Simulation summary

Compound  Case  Functional  Remark  Force pulling the NH3 back (at 8.12 fs) [eV/Å]  Force pulling the NH3 back (at 18.6 fs) [eV/Å]  Force pulling the NH3 back (at 32.1 fs) [eV/Å]  Force pulling the NH3 back (at 50.1 fs) [eV/Å]  Force pulling the NH3 back (at 74.02 fs) [eV/Å]  Force pulling the NH3 back (at 98.02 fs) [eV/Å]
a-Si<sub>3</sub>N<sub>4</sub> with NH<sub>2</sub> and NH (reconstructed) + 3.4 HCl nm⁻²  recoil ejection of NH3 from the surface, one run with NH<sub>3</sub> recoiling as a unit at an initial 4.206 eV along the outward normal, bound to the surface by 1 N–Si bond, its N starting 2.00 Å below the uppermost atom, 1.16 nm² supercell at 0 K  r2SCAN molecular dynamics  may be off, as the trajectory didn't conserve energy well; a learned potential made the glass  3.05  2.00  1.23  0.41  0.05  0.19